Within r²SCAN, an extra Y atom in amorphous Si3N4 (charge 0, mean over cells' lowest sites) (remark: this method missed its lab check; a learned potential made the glass; the guest binds to a flaw of the glass in some cells; an electronic state is unsure; charge or spin leaves the guest in some cells) is found to have a nearest-neighbour distance from Y of 2.21 Å.